formula & case & theory & remark & segregation energy from the energetically most favorable site in bulk ruthenium (negative if exothermic) [eV] \\
\hline
Ni diffusion along the (11-24)[1-100] symmetric tilt grain boundary in hcp Ru & - & DFT-PBEsol & the same calculation in r2SCAN missed its lab check & -0.42 \\
P diffusion along the coincidence interface of Ru(0001) with Si-terminated 3C-SiC(111) & matched at 4:3 surface cells, rotated by 30°, SiC strained by 1.4% and 1.4% & DFT (r2SCAN) & this method missed its lab check; an idealized interface & -1.02 \\
Nb transport along the coincidence interface of Ru(0001) with TiN(111), Ti-terminated & 16:13 surface unit cells, twist angle 13.9°, in-plane strain in TiN of 0.3% and 0.3% & DFT (r2SCAN) & this method missed its lab check; an idealized interface & -0.19 \\